HfTi3C3Si (space group R3m), uniaxial [0001] strain of +1%
functional: PBEsol
density of states within about 0.2 eV of the Fermi energy: 0.302 states/eV per atom
energy difference ΔE with respect to the unstrained lattice: 1.204 meV per atom
σ (uniaxial, tension positive): 3.107 GPa

CuSnSb2 (copper tin antimonide) (space group I-42d), under an applied pressure of 4.5 GPa
functional: HSE06
density of states within about 0.2 eV of the Fermi energy: 0.426 states/eV per atom

ordered Y2Se0.5Te2.5 (space group C2/m)
functional: r2SCAN+SOC
density of states within about 0.2 eV of the Fermi energy: 0.096 states/eV per atom

ZrTi2MoZn2 intermetallic (space group Cmmm), uniaxial [001] strain of -1.5%
functional: HSE06
density of states within about 0.2 eV of the Fermi energy: 0.655 states/eV per atom
energy difference ΔE with respect to the unstrained lattice: 1.347 meV per atom
σ (uniaxial, tension positive): -1.958 GPa

ordered Ti0.5Zr0.5WC2 (space group P2/m)
functional: optB88-vdW
density of states within about 0.2 eV of the Fermi energy: 0.309 states/eV per atom

In2B3As3Sb2 (space group Imm2)
functional: LDA
density of states within about 0.2 eV of the Fermi energy: 0.409 states/eV per atom

Heusler TiRu2Ga
functional: GAM
density of states within about 0.2 eV of the Fermi energy: 0.952 states/eV per atom
average vF: 2.985 10⁵ m/s
Voigt–Reuss–Hill shear modulus: 109.3 GPa
Young's modulus (Voigt–Reuss–Hill average): 278.0 GPa
stiffness matrix element C11: 314.8 GPa
stiffness matrix element C12: 147.1 GPa

ordered Ge0.8Si0.2C (space group Cm), uniaxial [010] strain of +1.5%
functional: WC
remark: doubtful
density of states within about 0.2 eV of the Fermi energy: 0.094 states/eV per atom

Sc2CoRh3Sn2 (space group Fmmm), +3% uniaxial strain along [100], other dimensions held
functional: HSE12s
density of states within about 0.2 eV of the Fermi energy: 0.379 states/eV per atom

Mg3Cu3As4 (magnesium copper arsenide) (space group P-43m)
functional: LDA
density of states within about 0.2 eV of the Fermi energy: 0.444 states/eV per atom

SnPbAs2 (space group R3m), on the lattice of SnSbAs2
functional: LDA
density of states within about 0.2 eV of the Fermi energy: 0.440 states/eV per atom
average vF: 8.035 10⁵ m/s

CsCl-type RhIn (space group Pm-3m), -1.5% (001) biaxial strain
functional: r²SCAN
density of states within about 0.2 eV of the Fermi energy: 0.370 states/eV per atom
average vF: 5.545 10⁵ m/s
average in-plane stress (tensile positive): 0.596 GPa

Ti2ZnGa intermetallic (space group P4/mmm), +3.6% (001) biaxial strain
functional: HSE06
density of states within about 0.2 eV of the Fermi energy: 0.494 states/eV per atom

Nb3CrAl2C2 (niobium chromium aluminum carbide) (space group P3m1)
functional: LDA
density of states within about 0.2 eV of the Fermi energy: 0.442 states/eV per atom

Pd2In3 (space group P-3m1), +1.2% biaxial strain in the (0001) plane
functional: WC+SOC
density of states within about 0.2 eV of the Fermi energy: 0.311 states/eV per atom

HfTiAsB (space group P6_3mc), at the lattice parameters of HfTiAsP
functional: revTPSS
density of states within about 0.2 eV of the Fermi energy: 0.405 states/eV per atom

ordered YP0.8Sb0.2 (space group R-3m)
functional: revTPSS
density of states within about 0.2 eV of the Fermi energy: 0.161 states/eV per atom

Ce2N2Cl5 (space group Cmmm), at 4 GPa
functional: r²SCAN
remark: doubtful
density of states within about 0.2 eV of the Fermi energy: 0.824 states/eV per atom

TiCo5Al4 intermetallic (space group P4/mmm)
functional: r²SCAN
remark: doubtful
density of states within about 0.2 eV of the Fermi energy: 0.379 states/eV per atom
spin polarization ratio near the Fermi energy: 45.75 %
maximum spin magnetic moment on a single atom: 0.647 Bohr magnetons

ZrTa2Mo2C5 (zirconium tantalum molybdenum carbide) (space group C2/m), +3% (100) biaxial strain
functional: WC
density of states within about 0.2 eV of the Fermi energy: 0.239 states/eV per atom

Ti2Pt2In intermetallic (space group P4/mbm)
functional: LDA
density of states within about 0.2 eV of the Fermi energy: 0.833 states/eV per atom

Ag7Ga2 intermetallic (space group P-3m1), uniaxial [0001] strain of -1%
functional: PBEsol
density of states within about 0.2 eV of the Fermi energy: 0.274 states/eV per atom
energy difference ΔE with respect to the unstrained lattice: 0.630 meV per atom
σ (uniaxial, tension positive): -1.106 GPa

IrSnSe4 (iridium tin selenide) (space group P2/m)
functional: r2SCAN+D3(BJ)-ATM
density of states within about 0.2 eV of the Fermi energy: 0.397 states/eV per atom

TiGe (titanium germanide) (space group Cmmm)
functional: PBEsol
density of states within about 0.2 eV of the Fermi energy: 0.595 states/eV per atom
average vF: 3.466 10⁵ m/s

Ga2SSe2 (space group Immm)
functional: PBEsol
density of states within about 0.2 eV of the Fermi energy: 0.326 states/eV per atom

In3Au2Sb3P2 (space group C2/m)
functional: PBEsol
density of states within about 0.2 eV of the Fermi energy: 0.432 states/eV per atom

Ca3Ga4Si2 (space group C2/m), -1% uniaxial strain along [100]
functional: LDA
density of states within about 0.2 eV of the Fermi energy: 0.301 states/eV per atom

Co2Ag3Al2 intermetallic (space group C2/m), -1.6% (001) biaxial strain
functional: PBEsol
density of states within about 0.2 eV of the Fermi energy: 0.657 states/eV per atom
energy difference ΔE with respect to the unstrained lattice: 2.577 meV per atom
average in-plane stress (tensile positive): -1.874 GPa

elemental iron (space group R-3m)
functional: AM05
density of states within about 0.2 eV of the Fermi energy: 1.266 states/eV per atom
average vF: 3.120 10⁵ m/s

Zr2WAl2 intermetallic (space group P4/mbm)
functional: PBEsol
density of states within about 0.2 eV of the Fermi energy: 0.636 states/eV per atom

Ca2ScCu4Ge3 (space group P-4m2)
functional: PBEsol
density of states within about 0.2 eV of the Fermi energy: 0.414 states/eV per atom

HfTa2SiC4 (space group P3m1)
functional: LDA
density of states within about 0.2 eV of the Fermi energy: 0.540 states/eV per atom